Simulation summary

crystal  space group  theory  formation energy [eV per atom]
VCoAs  Pnma  LDA  -0.52
Rb2LiNiO4  I-4  r²SCAN  -1.23